First-principles data

crystal & symmetry & system & functional & theoretical smallest direct gap [eV] \\
\hline
GeCSe$_{4}$ & Cc & +1.12% shear strain between [100] and [010] & HSE06@PBE & 1.997 \\
TaAg$_{3}$Sb$_{2}$O$_{9}$ & P$\bar{3}$m1 & - & PBE0@PBE & 4.012 \\
Li$_{5}$SbO$_{5}$ & C2/m & - & HSE & 5.105 \\
ordered WS$_{1.5}$Se$_{0.5}$ & - & 2D form & HSE03 & 2.205 \\